DFT results

MACE-MPA-0 (machine-learned potential) gives AgHBr2 (I4/mcm) (remark: without LO-TO splitting) a top zone-centre optical mode of 777 cm^-1.

GGA-PBEsol gives MgCdHg₄Se₂Te₄ (No. 5) (remark: doubtful: it relaxed to a cell whose proportions differ from the given one's by over 8%) a volume per atom of 28.4 Å³ per atom.

WC predicts that Li₂SrO₂ (No. 164) has an electron band mass of 0.74 m_e.

r²SCAN predicts that AgSn₂Sb (No. 123) has a volume per atom of 26.5 Å³ per atom.